First-principles data

PBEsol ΔSCF on r2SCAN+rVV10 geometries run on amorphous SiO2 with 4.1 OH per nm², C atom (in C6H16NSi; bonded to H, N and 2 C; one of 2 alike) of reacted SiH3(NiPr2) (split into C6H16NSi (on O) and H (on Si)), coverage 0.69 per nm² (remark: its lab check passed, but had no case like this; one small patch, and a learned potential made the glass; the surface is metastable, as it has a lower form; other products may be lower) finished: core-level C 1s binding energy (from the vacuum level of the adsorbate-free surface, calibrated to one measured line) = 291.55 eV
CCSD(T)//ωB97X-D3(BJ) run on gas-phase dissociation Ta(O)Me3 → Ta(O)Me2 + CH3 (remark: not checked against measurements) finished: bond dissociation energy at 0 K = 3.47 eV
HSE06 on r2SCAN geometries run on a-InGaZnO (In:Ga:Zn = 4:2:3), O atom (neighbours In at 2.18 Å (which has 5 O), In at 2.20 Å (6 O), In at 2.28 Å (4 O), In at 2.30 Å (6 O); 5.05 Å from the defect) at an O vacancy (charge +1; the missing O was bonded to 2 In and 2 Zn; nearest metals In at 2.0 Å, Zn at 2.2 Å, Zn at 2.6 Å, In at 3.2 Å and In at 3.5 Å) (remark: not checked against measurements; a learned potential made the glass; it may ionize in a larger cell; this form is never the stable one in HSE06) finished: isotropic ¹⁷O hyperfine coupling = -102 MHz, principal ¹⁷O hyperfine value (smallest in size) = -92.0 MHz, principal ¹⁷O hyperfine value (middle in size) = -93.0 MHz, principal ¹⁷O hyperfine value (largest in size) = -119 MHz
LAK on r2SCAN geometries run on non-crystalline In-Ga oxide of metal composition In:Ga = 1:2, O atom (bonded to 2 In and 1 Ga; 2.70 Å from the defect) at interstitial H (charge -1; as a hydroxyl; nearest metals In at 2.4 Å, In at 2.7 Å, In at 2.7 Å, In at 2.8 Å and In at 3.0 Å) (remark: such values missed their lab check; a learned potential made the glass; it may ionize in a larger cell; metals trap two of the electrons, and in HSE06 such forms are almost never as stable as charge +1; includes a lasting rearrangement of the glass) finished: quadrupole coupling C_Q of ¹⁷O = 4.62 MHz
HSE06 run on O-site N in amorphous In-Zn mixed oxide ([In]:[Zn] = 1:5), oxygen position formerly bound to zinc (1.94 Å) and indium (2.09, 2.25 Å), electron chemical potential at the CBM, atomic references ½N2 and ½O2 (remark: a learned potential made the glass; not checked against measurements, and a related check on crystals missed; a single hole may be bound too weakly; one site in one model; may include the glass's own relaxation) finished: formation energy (charge 0) = 4.63 eV
r2SCAN+rVV10 run on fluorosilicate glass (SiOF) with 7 atomic percent fluorine (model composition Si36F8O68), one Ne atom, guest at the saddle point in one glass model's migration bottleneck, inside a ring with 8 Si and 8 O members, centred 2.38 Å from the nearest atom before gas insertion, tightest contact Ne to O 2.58 Å (remark: the glass is a bond-switching model) finished: Bader charge of Ne = -0.02 e, largest displacement of an atom of the glass = 0.20 Å, strain energy of the glass = 0.06 eV
PBEsol on HSE06 geometries run on baddeleyite-type hafnium dioxide, point defect N_O, charge 0, spin 1/2, on the O site with 3 Hf at a mean 2.08 Å, about C1 symmetry, nucleus: Hf with 6 O at 2.05 to 2.27 Å and 1 N at 2.11 Å, 2.11 Å from the atom with the most spin (remark: this charge is never the stable one; the isotropic part lacks core polarization) finished: isotropic ¹⁷⁷Hf hyperfine coupling a = -18.9 MHz, axial ¹⁷⁷Hf hyperfine coupling b (A∥ = a + 2b) = 1.48 MHz
harmonic transition-state theory on r2SCAN+rVV10//rev-vdW-DF2 run on MoOCl(ads) → MoCl(ads) + O(ads) on the Mo(110) surface (remark: the same calculation in rev-vdW-DF2 missed its lab check on barriers) finished: log10 of the forward rate constant in s⁻¹ (200 °C) = 7.1, log10 of the forward rate constant in s⁻¹ (300 °C) = 8.1, log10 of the forward rate constant in s⁻¹ (400 °C) = 8.7, log10 of the backward rate constant in s⁻¹ (300 °C, per site at unit coverages) = 7.8
r2SCAN run on amorphous In-Zn oxide (In:Zn = 1:3), O atom (bonded to 4 Zn; 2.62 Å from the defect) at interstitial H (charge +1; as a hydroxyl; nearest metals Zn at 2.3 Å, Zn at 2.4 Å, Zn at 2.4 Å, Zn at 2.6 Å and Zn at 2.6 Å) (remark: not checked against measurements; a learned potential made the glass; without the cell's charged background, about 0.2 eV higher per unit of positive charge; with the core hole its sign may differ) finished: initial-state O 1s binding-energy shift (relative to its element's mean in the defect-free film) = 0.12 eV, initial-state O 1s binding-energy shift (relative to the same atom without the defect) = 0.02 eV
rev-vdW-DF2 run on the reaction Si(CH3)(N(C(CH3)(NCH(CH3)2))(CH(CH3)2))* → SiN(C(CH3)(NCH(CH3)2))(CH(CH3)2)* + CH3* on Cu(111) (remark: not checked against measurements) finished: reaction energy (each species adsorbed separately) = 0.67 eV
r2SCAN run on (101) twin boundary of C54 TiSi2 with an interstitial C atom, solute coverage of one atom per 0.80 nm², a < b < c setting (remark: not checked against measurements; the host has moments that may be an artifact) finished: Rice-Wang change in the work of separation per solute atom (negative if embrittling) (solute at its most stable site on either fracture surface) = -1.26 eV, change in the work of separation per area (solute at its most stable site on either fracture surface) = -0.25 J/m², free-surface segregation energy from an interstitial site in bulk TiSi2 (negative if bound) (solute at its most stable site on either fracture surface) = -2.31 eV
r2SCAN run on Al occupying Sc sites at the coincidence-lattice interface of Al3Sc(111) against N-terminated TiN(111), one antisite atom per 0.87 nm², 1:4 coincidence of surface cells, 0° rotation, TiN strained by -3.4% and -3.4% (remark: not checked against measurements; an idealized interface, with no sites tried inside the TiN; may not be fully relaxed; the conductor would break within itself first) finished: free-surface segregation energy from a substitutional site in bulk Al3Sc (negative if bound) (antisite atom on the Al3Sc fracture surface) = -0.88 eV